Computed values

crystal & space group & case & method & remark & surface energy [J/m²] \\
\hline
Pd2InAl & Fm-3m & (331) surface & r²SCAN & - & 1.14 \\
Cu$_2$HgSiSe$_2$S$_2$(100) & C2 & - & r²SCAN & - & 0.31 \\
ZrTi$_3$N(310) & Pm$\bar{3}$m & - & r²SCAN & - & 2.00 \\
AgAlGeSe$_4$(100) & I$\bar{4}$ & - & r2SCAN+rVV10 & - & 0.73 \\
Zn$_3$Al$_2$Te$_6$(10$\bar{1}$1) & R3 & - & r²SCAN & - & 0.44 \\
CdSiP2 & I-42d & (103) surface & r2SCAN+rVV10 & - & 1.08 \\
B20 RuGe(201) & P2$_1$3 & - & GGA-PBEsol & - & 2.04 \\
Mg2ZrO4 & C2/m & (100) surface & r²SCAN & - & 0.80 \\
InGaN2 & Pmc21 & (130) surface & r²SCAN & - & 1.65 \\
InSn4Bi & C2/m & (010) surface & r²SCAN & perhaps lowered by a distortion & 0.27 \\
lead thiohypodiphosphate(010) & P2$_1$/c & - & r2SCAN+rVV10 & - & 0.34 \\
VOs(110) & Pm$\bar{3}$m & - & r²SCAN & - & 2.88 \\